Simulation summary

| Crystal | Symmetry | Case | Theory | Result |
|---|---|---|---|---|
| triclinic AgRu2P4O14(010) surface | P-1, #2 | PO termination above half a layer of O and O and, on the other side, half a layer of O termination above O, P, 2 O, Ru, 2 O, P, O, PO, 2 O and O | r2SCAN | surface energy averaged over both terminations 1.26 J m-2; tensile surface stress averaged over both faces and all in-plane directions -0.3 N/m |
| CuAu-I ordered In0.5Ga0.5As | - | Fe replacing Ga (Fe_Ga) | r2SCAN+rVV10 with HSE06 band edges | (0/-1) charge transition level above the VBM 0.54 eV; (0/-1) charge transition level below the CBM 0.16 eV |